{"compound": "cubic LaAlO₃(110)/cubic Ca₂Nb₂O₇(110) stack", "method": "r²SCAN+rVV10", "work of separation [J/m²]": 0.95, "shortest distance across [Å]": 1.97, "interface dipole [eV]": 0.99}
{"compound": "trigonal Er₂O₂Se(0001)/cubic CsHgF₃(100) stack", "method": "r²SCAN+rVV10", "work of separation [J/m²]": 1.50, "shortest distance across [Å]": 2.10, "interface dipole [eV]": 0.10}
{"compound": "Sb₃Pt/a-Al₂O₃ stack", "method": "r²SCAN with HSE06 band edges", "remark": "a learned potential made the glass; doubtful", "hole barrier [eV]": 3.672}
{"compound": "amorphous-SiO₂/mostly crystalline HfO₂ interface with an oxide layer of Mg and Y in a 75:25 ratio", "method": "DFT (r2SCAN)", "remark": "a learned potential made the glass", "threshold shift [V]": -0.300, "added thickness [Å]": 1.721, "energy per cation from its crystalline oxide [eV]": 0.034}